First-principles data

| formula | space group | system | theory | result |
|---|---|---|---|---|
| InPt₈ (1 0 0) surface | I4/mmm | 4.2 Å film | DFT (PBEsol) | work function 5.32 eV |
| SrCo2Ga2 | P4/nmm | - | PBEsol+DMFT | largest lasting moment of a d shell in the paramagnet 0.237 μB; largest instantaneous moment of a d shell 1.418 μB; mass enhancement of the quasiparticles 1.464 |